At the transition-state theory on ωB97M-V//r2SCAN+rVV10 level, the reaction N-H* + Hf(MeCp)2Me2 → N-Hf(MeCp)2Me* + CH4 (Hf(MeCp)2Me2 = dimethylbis(methylcyclopentadienyl)hafnium) at a full inhibitor layer of acetic acid (bound by AcOH + NH2* → C2H3O2* + NH3; 4.3 per nm²), less one molecule per cell, on amorphous Si3N4 with 4.3 NH2 and 4.3 NH per nm² (1.16 nm² cell, gas at 10 Pa) (remark: not checked against measurements; crowded by its periodic images; its edge-sharing tetrahedra may be unusually reactive; one patch of a glass that a learned potential made; the slab has a lower form; with estimated vibrations) shows a base-10 logarithm of the unimolecular rate constant from the adsorbed state in s⁻¹ at 250 °C of -7.0.

According to r2SCAN+rVV10, the band of the Si-O stretch of OH bonded to Si (mixed with the motion of the slab's own bonds; 3 modes per cell) at the reacting site before the step O-H* + SiMe3Cl → O-SiMe3* + HCl on amorphous SiO2 slab bearing 4.1 OH per square nanometer of surface (1.5 nm² surface cell) (remark: such values missed their lab check in r2SCAN+rVV10; one small patch, and a learned potential made the glass) has a lowest harmonic frequency in the band of 933 cm⁻¹, an upper end of the band's harmonic frequency range of 978 cm⁻¹, a harmonic infrared absorption frequency for surface-normal polarisation of 965 cm⁻¹ and an IR frequency in the harmonic approximation, with the E-field along the surface of 946 cm⁻¹.

At the r2SCAN + T-matrix and Boltzmann transport level, Si on Al's site in AlSb (space group F-43m) (charge +1, no free-carrier scattering, 1e20 defects/cm³) (remark: this method missed its lab check on dopants that give free carriers; the defect's scattering is probably a little low) shows a lattice thermal conductivity reduction at 300 K of 23 % and an additional thermal resistivity at 300 K of 4.9 m K/kW.

At the r2SCAN + Landauer transport level, the hcp Ru(0001) / 7 O atoms per nm² / hcp Ru(0001) junction (listed from the bottom up, close-packed rows parallel) (remark: this method missed its lab check on sharp joins of pure metals; an idealized interface; a lower structure may exist) shows an area-normalized resistance of 0.438 fΩ m², a mean electron reflectivity of 42.7 % and a Landauer conductance per unit area of 0.9730 ×10¹⁵ S/m².

According to ωB97X-D3(BJ), gaseous WCl5(OiPr)⁻ (doublet, anion of: pentachloro(isopropoxo)tungsten) has a net atomic charge of tungsten in the Hirshfeld scheme of 0.49 e, a lowest net atomic charge on Cl from Hirshfeld population analysis of -0.29 e, a most positive Hirshfeld charge on a single Cl atom of -0.24 e, a Hirshfeld charge on the isopropoxide ligand of -0.12 e, a Hirshfeld atomic spin population of tungsten of 0.78 and a min. Hirshfeld spin on one Cl atom of 0.00.

At the r2SCAN+rVV10 on rescaled PBEsol geometries level, the step along [011] on the Al-ended (100) surface of RuAl (space group Pm-3m) (unreconstructed, one layer high, from the vicinal (6 -1 1) surface with terraces 12.6 Å wide, second lowest-energy edge termination in PBEsol at midway chemical potentials, whose least coordinated atom is Al with 4 neighbours, with 1 more Al atom per period than the crystal and its terraces would have) (remark: this method missed its lab check) shows a step formation energy per period at chemical potentials midway between the elemental limits of 2061 meV, an E_step per unit length (μ midway between the pure-element limits) of 488.9 meV/Å, a step formation energy per period in the Ru-rich limit (μ_Ru of pure Ru) of 2761 meV and a step formation energy per period in the Al-rich limit (μ_Al of pure Al) of 1360 meV.

At the rev-vdW-DF2 level, atomic N adsorbed on bare θ-TaN(0001), ending in Ta (coverage 1.12 per nm²) (remark: the surface is metastable, as it has a lower form) shows a shortest bond from adsorbate N to surface Ta of 2.03 Å.

According to r²SCAN, an O vacancy with added H and F near the a-SiO2/a-InGaZnO4 interface (model 2) (1.7 Å from interface 1 on the amorphous SiO2 side) (remark: one site in one model; the defect moves or rebonds away from this site; the same calculation in HSE06 missed its lab check) has an E(+2/0) − EV, with EV of amorphous InGaZnO4 of 0.80 eV.